Simulation summary

Task: estimate the PBE0@PBE result for a beta-NOTa(001) slab (P21/c) (10.3 Å film).
Answer: calculated VBM–CBM gap 3.81 eV
In the lab, bulk NOTa (P21/c) shows a band gap of 2.4 eV.